tetragonal LaCr4Al8 (I4/mmm)
functional: DFT-PBEsol
plasma frequency per spin channel: 1.4 eV
density of states at the Fermi level per spin: 0.25 per eV per atom
electron–phonon coupling constant λ for each spin channel: 0.33
λ_tr (each spin): 0.33

CaCu5-type SrPt5
functional: PBEsol + spin-orbit coupling
Drude plasma energy: 4.1 eV
Fermi velocity v_F (rms): 0.49 ×10⁶ m/s
Allen–Dynes logarithmically averaged phonon energy: 9.6 meV
Allen–Dynes root-mean-square phonon frequency ω_2: 12 meV
Eliashberg function moment 2∫ω α²F(ω) dω: 45 meV²
phonon energy at which the cumulative electron-phonon coupling λ(ω) reaches half its total: 9.9 meV

tetragonal PrAgSb2 (P4/nmm)
functional: DFT-r2SCAN
a-axis plasma energy: 5.5 eV
Drude plasma energy ħω_p in the c direction: 1.4 eV

orthorhombic TiTaB2 (Amm2)
functional: DFT-r2SCAN
a-axis plasma energy: 6.7 eV
plasma frequency along the b axis: 4.0 eV
Drude plasma energy ħω_p in the c direction: 3.8 eV

orthorhombic TmAl (Pbcm)
functional: DFT-r2SCAN
a-axis plasma energy: 1.9 eV
plasma frequency along the b axis: 2.2 eV
Drude plasma energy ħω_p in the c direction: 3.1 eV

hexagonal LaPtIn (P-62m)
functional: PBEsol + spin-orbit coupling
a-axis plasma energy: 2.5 eV
Drude plasma energy ħω_p in the c direction: 3.6 eV

orthorhombic CaLaCuSi3 (Fmmm)
functional: DFT-r2SCAN
Drude plasma energy: 3.2 eV
Fermi velocity v_F (rms): 0.45 ×10⁶ m/s
total DOS at the Fermi level (both spins): 0.40 per eV per atom
λ: 0.41
transport electron-phonon coupling constant: 0.41
λ_tr-weighted median phonon energy: 19 meV

hexagonal TiNiIr (P63/mmc)
functional: PBEsol + spin-orbit coupling
Drude plasma energy: 3.9 eV
Fermi velocity v_F (rms): 0.35 ×10⁶ m/s
total DOS at the Fermi level (both spins): 0.63 per eV per atom
λ: 0.33
transport electron-phonon coupling constant: 0.34
λ_tr-weighted median phonon energy: 19 meV

WSi (P4/nmm)
functional: DFT-r2SCAN
Drude plasma energy: 3.4 eV
Fermi velocity v_F (rms): 0.60 ×10⁶ m/s
Allen–Dynes logarithmically averaged phonon energy: 22 meV
Allen–Dynes root-mean-square phonon frequency ω_2: 27 meV
Eliashberg function moment 2∫ω α²F(ω) dω: 120 meV²
phonon energy at which the cumulative electron-phonon coupling λ(ω) reaches half its total: 21 meV

tetragonal LaPtGa6 (P4/mmm)
functional: DFT-r2SCAN
Drude plasma energy: 4.8 eV
Fermi velocity v_F (rms): 0.77 ×10⁶ m/s
total DOS at the Fermi level (both spins): 0.28 per eV per atom
λ: 0.44
transport electron-phonon coupling constant: 0.43
λ_tr-weighted median phonon energy: 12 meV

trigonal HfCu2P2 (P-3m1)
functional: DFT-r2SCAN
Drude plasma energy: 2.6 eV
Fermi velocity v_F (rms): 0.63 ×10⁶ m/s
total DOS at the Fermi level (both spins): 0.10 per eV per atom
λ: 0.13
transport electron-phonon coupling constant: 0.15
λ_tr-weighted median phonon energy: 15 meV

LaMn2Ge2 (I4/mmm)
functional: DFT-PBEsol
plasma frequency per spin channel: 1.1 eV
density of states at the Fermi level per spin: 0.50 per eV per atom
electron–phonon coupling constant λ for each spin channel: 0.47
λ_tr (each spin): 0.50